With DFT-r2SCAN, we obtain for Sr2LuNbO6 double perovskite a ρ_calc of 6.50 g/cm^3, a signed distance to the hull of all other phases (positive above) of -47 meV/atom and a cohesive energy of 6.54 eV atom⁻¹.
With DFT-r2SCAN, we obtain for the Mg3Pd3Zn2 (112) surface [Immm] a vacuum work function of 4.04 eV.
With DFT-r2SCAN, we obtain for Sc8In7HfF48 [R-3] a calculated energy gap of 0.74 eV.
Calculations on W5N6 [P6_3/mcm] with DFT-r2SCAN yield a bulk modulus K of 353 GPa.